Computed values

| formula | symmetry | theory | result |
|---|---|---|---|
| HfRhAl | Pnma, orthorhombic | DFT-r2SCAN | density 10.14 g cm⁻³; cohesion energy 6.04 eV atom⁻¹; electronic density of states at the Fermi level N(E_F) 0.469 per eV per atom |
| NiFe2VO6 | Pc, monoclinic | DFT-r2SCAN | density 5.35 g cm⁻³; formation energy with respect to competing phases 57 meV/atom; cohesion energy 5.41 eV atom⁻¹ |
| Ba3Gd2WO9 | P-3m1, trigonal | r2SCAN+U | ΔH_f -3.22 eV atom⁻¹ |
| AuI2 | P21/c, monoclinic | r2SCAN+rVV10 | atomic volume 32.7 Å3/atom |
| BaMg2F6 | P4/mmm, tetragonal | DFT-r2SCAN | modulus of rigidity (G) 49 GPa; Young's modulus of elasticity 122 GPa |
| BeP2O4F4 | Cc | r2SCAN+rVV10 | atomic volume 13.2 Å3/atom |
| NaRh6As4 | P-6m2, hexagonal | DFT-r2SCAN | net spin moment 0.00 μB/atom |
| RhPt2Al2 | I4/mmm, tetragonal | DFT-r2SCAN | ΔH_f -0.98 eV atom⁻¹ |